Calculated properties

The (116) surface of W2Ni9Pt (I4/mmm) (slab: large) was studied in PET-MAD, on a structure that it relaxed and DFT didn't, where its E$_{ads}$(H$_2$O) from MLIP relaxation equals -0.67 eV, its E$_{ads}$(NH$_3$) from MLIP relaxation equals -1.20 eV and its MLFF-predicted E$_{ad}$ of H$_2$O minus that of NH$_3$ on the MLFF-relaxed structure equals 0.52 eV.